Computed values

[LAK on r²SCAN geometries] amorphous InGaZnO4, O atom (bonded to 1 Ga and 2 Zn; 2.50 Å from the defect) at an O vacancy holding two H (charge 0; as two H on metals; the missing O was bonded to 3 In and 1 Zn; nearest metals In at 1.8 Å, Zn at 2.0 Å, In at 2.2 Å, In at 2.6 Å and Ga at 3.5 Å) (remark: such values missed their lab check; a learned potential made the glass; includes a lasting rearrangement of the glass): electric quadrupole coupling constant C_Q of the O-17 nucleus = 4.07 MHz